bare Mo(110) versus amorphous TiO2 with 4.1 OH per nm², initial uptake of MoCl5 after the inhibitor (dimethylamino)trimethylsilane (100 Pa; a full layer wherever it stays), precursor at 10 Pa; transition-state theory on rev-vdW-DF2//r2SCAN+rVV10 (no better than guessing on published processes) (remark: this method missed its lab check on sticking probabilities; first steps on ideal surfaces, not a film's selectivity; one patch of a glass that a learned potential made; this approach missed its lab check on selectivity; uptake on Mo(110) may be too high; uptake on TiO2 may be too high); log10 of the uptake rate on Mo(110) over that on TiO2 (550 °C) 8.5